First-principles data

CdZn2BeS4 (space group Pmn21), P on S's site / the study of a defect (r2SCAN, along one configuration coordinate) / room-temperature linewidth of the acceptor emission band 0.35 eV / defect Huang-Rhys factor S 10.0
trigonal Li2SrO2 (space group P-3m1), (01-11) facet / r2SCAN+rVV10 / E_vac − E_CBM (semilocal DFT) -0.72 eV / semi-local DFT ionization potential (IP) 4.05 eV